- trigonal Tl2YSb4O12Cl (P-31c): r2SCAN+rVV10 shear modulus 30 GPa, Young's modulus 74 GPa
- rhombohedral Li2Pd2In (R-3m): r2SCAN+rVV10 shear modulus 21 GPa, Young's modulus 57 GPa
- tetragonal Ti2ON (I41/amd): r2SCAN meta-GGA shear modulus 97 GPa, Young's modulus 256 GPa
- hexagonal Hf2Ta6B6C5 (P-6m2): r2SCAN meta-GGA shear modulus 213 GPa, Young's modulus 517 GPa